Calculated properties

1. Bi1 O2 Se1 Y1 (space group Cmcm, no. 63), +1.2% (100) biaxial strain: r²SCAN theoretical band gap 1.84 eV
2. As2 Ni2 Zr1 (space group I4/mmm, no. 139): PBEsol+DMFT theoretical band gap 0.00 eV